Calculated properties

Within r²SCAN+U, WCrBiO₆ (No. 102) (absolute temperature 300 K) is found to have a cubic forces at classical thermal displacements percent of harmonic of 14, a four phonon percent of heat carrying phonons scattering of 11 and a tunnelling percent of conductivity of 17. bilayer strontium ruthenate (No. 68) (absolute temperature 300 K) was studied in r²SCAN, where its cubic forces at classical thermal displacements percent of harmonic equals 17, its four phonon percent of heat carrying phonons scattering equals 19 and its tunnelling percent of conductivity equals 35. antiperovskite SnSr₃O (No. 221) (absolute temperature 300 K) was studied in r²SCAN+rVV10, where its cubic forces at classical thermal displacements percent of harmonic equals 14, its four phonon percent of heat carrying phonons scattering equals 13 and its tunnelling percent of conductivity equals 4. Sr2ScF7 (P21/c) (at 300 K) was studied in r²SCAN, where its cubic forces at classical thermal displacements percent of harmonic equals 18, its four phonon percent of heat carrying phonons scattering equals 9 and its tunnelling percent of conductivity equals 34. rock-salt potassium fluoride (absolute temperature 300 K) was studied in r²SCAN, where its cubic forces at classical thermal displacements percent of harmonic equals 29, its four phonon percent of heat carrying phonons scattering equals 26 and its tunnelling percent of conductivity equals 2. Within r²SCAN+rVV10, VHgO₃ (No. 2) (absolute temperature 300 K) is found to have a cubic forces at classical thermal displacements percent of harmonic of 16, a four phonon percent of heat carrying phonons scattering of 19 and a tunnelling percent of conductivity of 10. Ba2MnSe3 (Pnma) (at 600 K) was studied in r²SCAN+rVV10, where its cubic forces at classical thermal displacements percent of harmonic equals 30, its four phonon percent of heat carrying phonons scattering equals 12 and its tunnelling percent of conductivity equals 18. Within r²SCAN+rVV10, Ga₂NiSe₄ (No. 164) (absolute temperature 300 K) is found to have a cubic forces at classical thermal displacements percent of harmonic of 18, a four phonon percent of heat carrying phonons scattering of 5 and a tunnelling percent of conductivity of 1. Within r²SCAN, norbergite (Mg₃SiO₄F₂) (absolute temperature 600 K) is found to have a cubic forces at classical thermal displacements percent of harmonic of 20, a four phonon percent of heat carrying phonons scattering of 8 and a tunnelling percent of conductivity of 20. Cr₃ScMg₂S₈ (No. 166) (absolute temperature 600 K) was studied in r²SCAN, where its cubic forces at classical thermal displacements percent of harmonic equals 23, its four phonon percent of heat carrying phonons scattering equals 10 and its tunnelling percent of conductivity equals 5. FeCuAg₂O₄ (No. 10) (absolute temperature 600 K) was studied in r²SCAN+U, where its cubic forces at classical thermal displacements percent of harmonic equals 26, its four phonon percent of heat carrying phonons scattering equals 22 and its tunnelling percent of conductivity equals 4. Mg₆SeS₅ (No. 12) (absolute temperature 600 K) was studied in r²SCAN, where its cubic forces at classical thermal displacements percent of harmonic equals 27 and its four phonon percent of heat carrying phonons scattering equals 16.